| crystal | system | functional | remark | result |
|---|---|---|---|---|
| H at the symmetric [1-100] tilt grain boundary with (11-23) boundary plane in hcp Ru | one solute atom per 0.83 nm² | r²SCAN | not checked against measurements; the host has moments that may be an artifact | FS segregation energy with the solute in its most stable site on either fracture surface, interstitial site in bulk Ru as zero (negative = bound) -0.99 eV |
| N at the Ru(0001)/β-Si3N4(0001) coincidence interface | one solute atom per 1.58 nm², matched at 25:3 surface cells, rotated by 30°, Si3N4 strained by 2.6% and 2.6% | r²SCAN | not checked against measurements; an idealized interface, with no sites tried inside the Si3N4; may not be fully relaxed; includes a transfer of charge that parted faces wouldn't have | ΔEFS of an interstitial solute, bulk Ru site to Si3N4 fracture surface (negative if bound) -0.22 eV |
| B at the Ru(0001)/TiN(111) coincidence interface with N-terminated TiN | one solute atom per 1.01 nm², matched at 16:13 surface cells, rotated by 13.9°, TiN strained by 0.3% and 0.3% | r²SCAN | not checked against measurements; an idealized interface, with no sites tried inside the TiN | free-surface segregation energy (interstitial, bulk Ru reference, solute on the Ru fracture face, negative = binding) -1.16 eV |